* gaseous SnMe3(OPh)⁺, doublet, cation of: trimethyl(phenoxo)tin: ωB97X-D3(BJ) largest ∠C–Sn–O 101 deg